First-principles data

Calculations on Co$_{Si}$ in 4H-silicon carbide (4H polytype, charge 0, spin 1/2, on the hexagonal site of Si, about Cs symmetry, nucleus: C with 3 Si at 1.87 to 1.89 Å and 1 Co at 1.93 Å, 1.93 Å from the atom with the most spin, mean of 2 alike) with DD-PBE0 on HSE06 geometries (remark: may be spin-contaminated) yield an isotropic ¹³C hyperfine coupling a of -17.5 MHz, an axial ¹³C hyperfine coupling b (A∥ = a + 2b) of -6.59 MHz and a net spin on the atom (in its Voronoi cell) of -0.054 electrons.
Calculations on the gas-phase dissociative ionization e⁻ + InCl2(NMe2) → InCl2⁺ + NMe2 + 2 e⁻ with r²SCAN-D4//ωB97X-D3(BJ) (remark: not checked against measurements) yield a thermochemical threshold energy at 0 K of 10.31 eV.
With PBE0-D3(BJ)//ωB97X-D3(BJ), we obtain for the gas-phase dissociation Si(nPr)Cl3 → Si(nPr)Cl2 + Cl (remark: not checked against measurements) a bond dissociation energy at 0 K of 4.69 eV.
Calculations on orthorhombic FeAl$_6$ (Cmcm, orthorhombic) (r2SCAN-relaxed structure, b < a < c) with PBEsol + Boltzmann transport with a constant relaxation time (remark: the same calculation in r2SCAN missed its lab check on Hall coefficients for a constant mean free path; a component's sign depends on the scattering that is assumed; so anisotropic that a polycrystal's value can lie far from the mean) yield an ordinary weak-field Hall coefficient at 295 K (negative if electron-like) (field along a) of -0.302 ×10⁻¹⁰ m³/C, an ordinary weak-field Hall coefficient at 295 K (negative if electron-like) (field along b) of 4.25 ×10⁻¹⁰ m³/C, an ordinary weak-field Hall coefficient at 295 K (negative if electron-like) (field along c) of 21.1 ×10⁻¹⁰ m³/C and an ordinary weak-field Hall coefficient at 295 K (negative if electron-like) (averaged over directions) of 8.35 ×10⁻¹⁰ m³/C.
With DD-r²SCAN, we obtain for interstitial F next to interstitial H in alpha-quartz SiO2 (P3221) (net spin 1 μB at charge +1 and 0 μB at charge 0, in a metastable form at charge 0) (remark: such values missed their lab check) a relaxation energy (charge +1, from the geometry of charge 0) of 1.92 eV, a Huang Rhys factor (charge +1, from the geometry of charge 0) of 34, an effective phonon energy (charge +1, along the +1/0 configuration coordinate) of 51 meV, a relaxation energy (charge 0, from the geometry of charge +1) of 2.20 eV, a Huang Rhys factor (charge 0, from the geometry of charge +1) of 34 and an effective phonon energy (charge 0, along the +1/0 configuration coordinate) of 59 meV.
Calculations on the second transition state in the aqueous cleavage of the Si-N bond of Si(OH)2-NH in the ring Si(OH)2NH(SiH2NH) (a cluster model of silicon nitride) by acid hydrolysis with H3O⁺ (3 further explicit waters, etchant at 1 mol/L, associative path; at this point: Si-N breaks and H transfer) with ωB97M-V/SMD//B3LYP-D4 yield a Si-N Wiberg bond order (bond to the leaving group) of 0.24, an intrinsic atomic orbital charge on the central Si of 1.85 e and an intrinsic atomic orbital charge on the leaving N of -0.99 e.
Calculations on the gas-phase reaction SiH2I2 + H2O → SiH2I(OH) + HI with r²SCAN-D4//PBE0-D3(BJ) yield a reaction enthalpy at 298 K of -19.2 kJ/mol.
Calculations on tetrakis(dimethylamido)hafnium adsorbed on wurtzite ZnO(0001) surface hydroxylated with 5.6 OH/nm² at bridging sites (1.08 nm² supercell) with transition-state theory on r²SCAN+rVV10 (remark: not checked against measurements; includes a rearrangement of the surface; the polar slab has an unscreened field) yield a Arrhenius activation energy of molecular desorption (250 °C) of 3.42 eV, a log10 of the prefactor of molecular desorption in s⁻¹ (250 °C) of 23.8, a log10 of the rate constant of molecular desorption in s⁻¹ (150 °C) of -17.0, a log10 of the rate constant of molecular desorption in s⁻¹ (250 °C) of -9.1, a log10 of the rate constant of molecular desorption in s⁻¹ (350 °C) of -3.9 and a log10 of the rate constant of molecular desorption in s⁻¹ (450 °C) of -0.1.
With optB88-vdW//r²SCAN+rVV10, we obtain for the reaction Ru(tmm)(CO)3 → Ru(tmm)(CO)2* + CO (Ru(tmm)(CO)3 = tricarbonyl(trimethylenemethane)ruthenium) at a full inhibitor layer of benzoic acid (bound by PhCOOH + NH2* → C7H5O2* + NH3; 4.3 per nm²) on amorphous Si$_3$N$_4$ surface with 4.3 NH$_2$ nm⁻² and 4.3 NH nm⁻² (1.16 nm² supercell) (remark: not checked against measurements; from a constrained structure, not a true saddle; its edge-sharing tetrahedra may be unusually reactive; one patch of a glass that a learned potential made; the slab has a lower form) a transition-state energy (relative to the separated reactants) of 4.55 eV, an activation barrier (from the adsorbed state) of 5.23 eV and a shift of the transition-state energy by the inhibitor (inhibited less uninhibited surface, each at its best site) of 3.85 eV.
Calculations on the gas-phase abstraction pathway from Nb(CH$_3$)$_3$Cl$_2$ + H to Nb(CH$_3$)$_3$Cl + HCl with transition-state theory with Eckart tunneling on CCSD(T)//ωB97X-D3(BJ) (remark: not checked against measurements; its basis overbinds saddles with such heavy atoms, so the barrier is probably too low) yield a log10 of the rate constant in cm³ molecule⁻¹ s⁻¹ (100 °C, high-pressure limit) of -14.1, a log10 of the rate constant in cm³ molecule⁻¹ s⁻¹ (200 °C, high-pressure limit) of -13.3, a log10 of the rate constant in cm³ molecule⁻¹ s⁻¹ (300 °C, high-pressure limit) of -12.8 and a log10 of the rate constant in cm³ molecule⁻¹ s⁻¹ (400 °C, high-pressure limit) of -12.3.
With HSE06 ΔSCF on r²SCAN+rVV10 geometries, we obtain for a Zr atom (bonded to 4 Cl and H) of intact adsorbed ZrCl4 on Si(100)-(2×1), with one H on each dimer atom (coverage 0.85 per nm²) (remark: its lab check passed, but had no case like this; its calibration, in a metal, may not carry over; less sure, as electrons probably drifted into a level that the hole pulls down; less sure for a transition metal in a compound) a core-level Zr 3d5/2 binding energy (from the vacuum level of the adsorbate-free surface, calibrated to one measured line) of 187.48 eV.
With PBEsol on r²SCAN geometries, we obtain for the Mg recoil in cubic magnesium oxide (MgO) (Fm$\bar{3}$m, cubic) (PKA bonded to 6 O, 184-atom supercell, T = 0 K, recoil about 3° off [111] and 52° from the direction to a bonded neighbor, impact parameter 0.2 Å with the O atom 3.6 Å ahead, single trajectory at a PKA energy of 67.5 eV) (remark: not checked against measurements) an energy stored in the relaxed damage of 9.31 eV.
Calculations on 4H-SiC (P63mc) doped with antimony to 1.3×10²¹ cm⁻³ (2.78% of the silicon sites) (neutral dopant in a periodic supercell, quasi-cubic site with 4 C neighbors, undoped r2SCAN lattice parameters, 3m site symmetry, without SOC) with LAK on r²SCAN geometries (remark: the same calculation in HSE06 missed its lab check; another form is close in energy, and other methods may prefer it) yield an optical effective mass along c (undoped host with as many electrons in rigid bands) of 0.707 m_e and an optical effective mass perpendicular to c (undoped host with as many electrons in rigid bands) of 0.387 m_e.
Calculations on a Zn atom (bonded to 4 O; 3.55 Å from the defect) at an O vacancy holding one H (charge -1; as H on metal; the missing O was bonded to 3 Ga; nearest metals Ga at 1.8 Å, Ga at 1.9 Å, Ga at 2.3 Å, Zn at 3.1 Å and Zn at 3.2 Å) in Ga-Zn-O in the amorphous phase (Ga:Zn at. ratio 1:1) with r2SCAN (remark: such values missed their lab check; a learned potential made the glass; metals trap two of the electrons, and in HSE06 such forms are almost never as stable as charge +1) yield a quadrupole coupling C_Q of ⁶⁷Zn of 17.3 MHz and a field-gradient asymmetry η of 0.60.
With ωB97X-D3(BJ), we obtain for gaseous Rh(acac)3 (name: tris(acetylacetonato)rhodium) a Hirshfeld charge on the Rh atom of 0.56 e and a Hirshfeld charge on each acetylacetonato ligand of -0.19 e.
With rev-vdW-DF2, we obtain for CH$_2$C(O)O adsorbed on O-precovered Ir(111) with 9.7 O atoms per nm² (surface cell area 1.03 nm²) (remark: the layer rearranges into a higher form than its reference, and a lower one may exist; the search may have missed a lower arrangement of the layer) a shortest bond from adsorbate C to surface Ir of 2.19 Å, a shortest bond from adsorbate O to surface Ir of 2.08 Å, a C-H bond length within the adsorbate of 1.09 Å, a C-C bond length within the adsorbate of 1.46 Å and a C-O bond length within the adsorbate of 1.31 Å.